Mg2Sb2Sr (space group P-3m1) | GGA-PBEsol | highest Γ-point phonon frequency of the simulation cell 247.4 cm⁻¹
NbNiTa (space group P4/nmm) | GGA-PBEsol (remark: doubtful: the k-mesh, or the interpolation on it, may be too coarse) | highest Γ-point phonon frequency of the simulation cell 248.0 cm⁻¹
C2CdN4Sr (space group Cmcm) | SevenNet-0 (machine-learned potential) | highest Γ-point phonon frequency of the simulation cell 2225 cm⁻¹
Au2CdSiS4 (space group I-42m) | HSE06 hybrid DFT | highest Γ-point phonon frequency of the simulation cell 493.5 cm⁻¹
InGaSbAs (space group P4/nmm) | r2SCAN meta-GGA | highest Γ-point phonon frequency of the simulation cell 172.3 cm⁻¹
Mg2Pt (space group Fm-3m) | r2SCAN meta-GGA | highest Γ-point phonon frequency of the simulation cell 307.9 cm⁻¹
HfO6Ti2 (space group C2) | r2SCAN meta-GGA | highest Γ-point phonon frequency of the simulation cell 815.3 cm⁻¹ | mixing energy relative to HfO2 and TiO2 in the C2/m structure 20.47 meV per atom
FeHfRuSi (space group Imm2) | r2SCAN meta-GGA | highest Γ-point phonon frequency of the simulation cell 324.3 cm⁻¹
Ag2Pd3PtS6 (space group P-3m1) | r2SCAN meta-GGA | highest Γ-point phonon frequency of the simulation cell 338.6 cm⁻¹ | mixing energy relative to Pd2AgS3 and Pt2AgS3 in the P-3m1 structure -6.484 meV per atom
yttrium sesquisulfide (space group P-3m1) | PET-OMAD-S+D3(BJ) (machine-learned potential) | highest Γ-point phonon frequency of the simulation cell 314.2 cm⁻¹
MgCd2Se2Te (space group Cm) | HSE06 hybrid DFT | highest Γ-point phonon frequency of the simulation cell 301.2 cm⁻¹
wurtzite magnesium selenide | GGA-PBEsol | highest Γ-point phonon frequency of the simulation cell 303.3 cm⁻¹